DFT results

rVV10 run on VMo2NbSe8 [P-6m2], As substituting for Se (site 4 of 4), 1 in 24 finished: largest spin moment on one atom = 0.938 μB
hybrid DFT (HSE06) run on Cs2F5MoO(100) slab [I4mm], 6.4-Å-thick slab finished: largest spin moment on one atom = 0.533 μB
M06-SX run on CrIrO6Tl [P312] (remark: doubtful) finished: largest spin moment on one atom = 2.705 μB
DFT (LDA) run on Cr2Mg2O7(110) slab [C2/m], 14.8-Å-thick slab finished: largest spin moment on one atom = 1.690 μB
PBEsol+U run on CNaNpO5 [Pmn2_1] finished: largest spin moment on one atom = 1.540 μB
DFT-PBEsol run on scheelite strontium tungstate [I4_1/a], W-site Hf (Hf_W), with 25% hafnium (remark: doubtful: this method may have relaxed the cell to another structure than the given one) finished: largest spin moment on one atom = 0.371 μB
rVV10 run on Br6CdMn2 [P-31m], freestanding sheet, number of layers: 2 finished: largest spin moment on one atom = 4.523 μB
DFT (r2SCAN) run on Na2Se4TaV(11-20) slab [P-6m2], 3.5-Å-thick slab finished: largest spin moment on one atom = 1.987 μB